Computed values

[PBEsol] alpha-quartz GeO2 [P3_121, trigonal], migration of the Sn interstitial, path: the lowest for long-range travel along one line, charge +4 (remark: depends on the cell's size; a rival form or path lies close; not checked against measurements): pressure derivative of the migration barrier, dE_m/dP = 3.1 Å3, rate of change of the diffusion barrier with equibiaxial tensile strain in the (001) plane = -9 meV/%, lowest (signed) strain coefficient of the migration energy among orientations, under uniaxial tension along [100] = -31 meV/%, (∂E_m/∂ε)_max over orientations, uniaxial stress along [100], tension positive = 11 meV/%